[LC-ωPBE-D3(BJ)/SMD//B3LYP-D4 with no outer waters] exchange equilibrium [WO2(C2H3O2)(OH)3]^2- + C2H4O2 <=> [WO2(C2H3O2)2(OH)2]^2- + H2O in aqueous medium, ligand, in any protonation state: acetate (remark: not checked against measurements, and ωB97M-V/SMD's mean absolute error on binding constants is 8.1 log units): logarithmic equilibrium constant log K at 25 °C = 3.9
[ωB97M-V/SMD//B3LYP-D4 with 12 explicit outer waters] the aqueous equilibrium [WO2(OH)2(H2O)2] + C2H4O3 ⇌ [WO(C2H2O3)(OH)2(H2O)] + 2 H2O, ligand, in any protonation state: glycolate (remark: not checked against measurements, and ωB97M-V/SMD's mean absolute error on binding constants is 1.8 log units): logarithmic equilibrium constant log K at 25 °C = 5.9, ΔG°_rxn(25 °C) = -33.8 kJ mol⁻¹
[PBE0-D3(BJ)/SMD//B3LYP-D4 with 12 explicit outer waters] the aqueous equilibrium [MoO2(OH)2(H2O)] + C4H6O6 ⇌ [MoO2(C4H5O6)(OH)(H2O)] + H2O, ligand, in any protonation state: L-tartrate (remark: not checked against measurements, and ωB97M-V/SMD's mean absolute error on binding constants is 1.8 log units): logarithmic equilibrium constant log K at 25 °C = 6.3
[r2SCAN-D4/SMD//B3LYP-D4 with no outer waters] the aqueous equilibrium [VO(OH)3] + C2H5NO2 ⇌ [VO2(C2H4NO2)(H2O)] + H2O, ligand, in any protonation state: glycinate (remark: not checked against measurements, and ωB97M-V/SMD's mean absolute error on binding constants is 8.1 log units): logarithmic equilibrium constant log K at 25 °C = -0.8